Calculated properties

crystal  system  method  remark  net W loading per cycle at T = 100 °C [atoms/nm²]  net W loading per cycle at T = 200 °C [atoms/nm²]
thermal ALD of W on W(110) from W((CH3)3CN)2(N(CH3)2)2, then chd  doses: 10 Pa for 2 s then 100 Pa for 10 s, with 5 s purges, chd: 1,3-cyclohexadiene  a mean-field microkinetic model on rev-vdW-DF2 (worse than guessing on published processes)  this model missed its lab check; the model has no sink for the precursor's carbon, so any that stays limits growth; no growth of W, with solid C favoured; that may be false, as this functional puts deposition too far uphill  0.00  0.00